1. Ru self-diffusion along the coincidence interface of Ru(0001) with Al-terminated α-Al2O3(0001), 3:1 lattice match, 30° rotation, strains of -1.6% and -1.6% in Al2O3: r²SCAN (remark: this method missed its lab check; an idealized interface; not relaxed in its magnetic state; the cell's two interfaces act on each other across the thin layer) migration barrier of the Ru vacancy (along [2-1-10]) 2.30 eV, migration barrier of the Ru vacancy (along [01-10]) 2.30 eV